Simulation summary

compound & symmetry & functional & result \\
\hline
Ca4Al6O12S & I-43m & r²SCAN & net spin moment 0.00 μ_B/atom \\
(100) Cs3 S3 Sb1 surface & P2$_1$3 & r²SCAN+rVV10 & ionisation energy 3.71 eV \\
Al1 Ga1 Sb2 & P$\bar{4}$m2 & r²SCAN & net spin moment 0.00 μ_B/atom \\
Cu2 Se2 Si1 Te2 Zn1 & C2 & r²SCAN+rVV10 & density ρ 5.61 g/cm3; energy relative to competing phases 35 meV/atom; E$_{coh}$ 3.46 eV/atom \\